Simulation summary

compound, symmetry, functional, remark, formation enthalpy [eV per atom]
GaAlO3, "R3c, no. 161", PBE, doubtful: it includes the strain energy of another functional's geometry, -2.4
TiMoGe2Si2, "F222, no. 22", PBE, -, -0.4